| Formula | Space group | System | Method | Remark | Result |
|---|---|---|---|---|---|
| β-Si3N4(0001) with 6.0 NH2 and 6.0 NH per nm² | - | reaction N-Si(SiCl3)Cl2* + NH2 → N-Si(SiCl3)Cl(NH2)* + Cl (ligand's substitution by a radical; following N-H* + Si2Cl6 → N-Si(SiCl3)Cl2* + HCl; the grafted Si is bonded to one NH of the surface; SiCl3 = trichlorosilyl), 1.50 nm² cell | RPBE//r²SCAN+rVV10 | not checked against measurements; a barrierless path may exist | forward barrier relative to the initial state of the path 0.55 eV; E(TS) − E(separated reactants) 0.62 eV |
| monoclinic HfO2 | P21/c | Sc on Hf's site next to interstitial Cu, charge -2, atom: Cu with 4 O at 1.94 to 2.43 Å, 1 Sc at 2.55 Å and 4 Hf at 2.55 to 2.84 Å, part of the defect | PBEsol ΔSCF on r²SCAN geometries | such values missed their lab check, which had only other elements | Cu 2p core-level binding energy shift relative to substitutional Cu on the Hf site in charge state -3 1.99 eV |